Simulation summary

We ran PBE+D3(BJ) on monoclinic BiSb₃Se₂Te₄ in No. 8 (+2.25% uniaxial strain along [010]) and found that its strain energy per atom is 2.527 meV per atom and its stress along the uniaxial loading direction (positive for tension) is 1.192 GPa.
We ran DFT (LDA) on orthorhombic ordered CdS₀.₅Se₀.₂₅Te₀.₂₅ in No. 25 (at 3 GPa) and found that its average DOS within approximately ±0.2 eV of the Fermi level is 0.172 states/eV per atom.